orthorhombic RbAuSeS (Cmmm, #65) by r2SCAN+rVV10 => mass per unit volume 5.96 g/cm^3, E_hull (compound itself excluded from the hull) 5 meV per atom, E_coh 3.29 eV atom⁻¹
SBr2 (I-4) by r2SCAN+D4 => mass per unit volume 2.96 g/cm^3, E_hull (compound itself excluded from the hull) 125 meV per atom
orthorhombic LiLaO2 (Pca21, #29) by r2SCAN => mass per unit volume 5.70 g/cm^3, E_coh 5.78 eV atom⁻¹
monoclinic La4PI5 (C2/m, #12) by r2SCAN+rVV10 => mass per unit volume 5.48 g/cm^3, E_hull (compound itself excluded from the hull) -11 meV per atom, E_coh 4.48 eV atom⁻¹, electronic density of states at the Fermi level N(EF) 0.26 per eV per atom
rhombohedral ScZrTaB6 (R3m, #160) by r2SCAN => mass per unit volume 7.28 g/cm^3, E_coh 7.08 eV atom⁻¹, electronic density of states at the Fermi level N(EF) 0.084 per eV per atom
Sn6SiO8 (P63mc) by r2SCAN => mass per unit volume 5.24 g/cm^3, E_hull (compound itself excluded from the hull) 45 meV per atom, E_coh 4.81 eV atom⁻¹
Zn2Fe2S5 (P1) by r2SCAN => mass per unit volume 3.61 g/cm^3, E_hull (compound itself excluded from the hull) 76 meV per atom, E_coh 3.66 eV atom⁻¹
orthorhombic Os3Ga2B2 (Cmmm, #65) by PBE => mass per unit volume 14.39 g/cm^3, E_hull (compound itself excluded from the hull) 379 meV per atom, E_coh 5.99 eV atom⁻¹, electronic density of states at the Fermi level N(EF) 0.48 per eV per atom
triclinic CrMo2Cl9 (P1, #1) by r2SCAN => mass per unit volume 3.41 g/cm^3, E_hull (compound itself excluded from the hull) 58 meV per atom, E_coh 3.46 eV atom⁻¹
cubic Cs2AgBiBr6 (Fm-3m, #225) by r2SCAN+rVV10 => mass per unit volume 4.97 g/cm^3, E_hull (compound itself excluded from the hull) -5 meV per atom, E_coh 2.92 eV atom⁻¹
rhombohedral Y3Pt2 (R-3, #148) by r2SCAN => mass per unit volume 8.97 g/cm^3, E_hull (compound itself excluded from the hull) 11 meV per atom, E_coh 5.87 eV atom⁻¹, electronic density of states at the Fermi level N(EF) 1.13 per eV per atom
trigonal Ba2MgI6 (P-3, #147) by vdW-DF-cx => mass per unit volume 5.24 g/cm^3, E_hull (compound itself excluded from the hull) 45 meV per atom